Calculated properties

A substitutional Ag dopant neighboring H at an interstitial site in Si (charge +1, spin 1/2, about C1 symmetry, nucleus: Si with 3 Si at 2.32 to 2.35 Å and 1 Ag at 2.52 Å, with the most spin) was studied in HSE06 (remark: the isotropic part lacks core polarization), where its isotropic ²⁹Si hyperfine coupling a equals -110 MHz and its axial ²⁹Si hyperfine coupling b (A∥ = a + 2b) equals -40.2 MHz.